calcium rhodium boride CaRh₂B₂ (Fddd, orthorhombic), neutral calcium vacancy defect (Vac_Ca), Ca-rich by r²SCAN -> defect formation energy 3.45 eV
silver copper gallium oxide AgCuGa₂O₄ (P6̄m2, hexagonal), neutral copper vacancy defect (Vac_Cu), Cu-rich by r²SCAN -> defect formation energy 0.82 eV